Within r2SCAN+SOC, the VRu$_{3}$(0001) surface [#194] (thickness t = 6.3 Å) is found to have an average DOS within approximately ±0.2 eV of the Fermi level of 1.153 states/eV per atom. Within DFT (PBEsol), the Co$_{2}$NiAl$_{5}$(100) surface [#107] (thickness t = 4.0 Å) is found to have an average DOS within approximately ±0.2 eV of the Fermi level of 0.677 states/eV per atom. the Ca$_{2}$Au$_{6}$Sb(10-10) surface [#164] (thickness t = 11.0 Å) was studied in HISS, where its average DOS within approximately ±0.2 eV of the Fermi level equals 0.279 states/eV per atom. The (11-20) surface of Sr2PdZn [R3m] (8.8 Å film) was studied in vdW-DF3-opt2, where its average DOS within approximately ±0.2 eV of the Fermi level equals 0.559 states/eV per atom.